First-principles data

WC gives L12 FePd3 a net magnetic moment μ of 1.08 μB per atom. As measured, it has a saturation moment per atom of 1 μB (Cu3Au type, approximate value).
PBE predicts that Ge3N2P2 in Pm ((001) plane strained biaxially by +1%) (remark: doubtful) has an E(ε) − E(0) of 1.799 meV atom⁻¹.
PBE predicts that AlInO3 in R3m has an isotropic shear modulus μ (Hill approximation) of 85.17 GPa, a VRH-averaged elastic modulus E of 220.7 GPa, an elastic constant C11 of 280.7 GPa, an elastic constant C12 of 138.5 GPa and an elastic constant C13 of 120.4 GPa.
PBE+U gives BaCrO4Sr in Pna21 a mean atomic volume of 17.0 A^3/atom.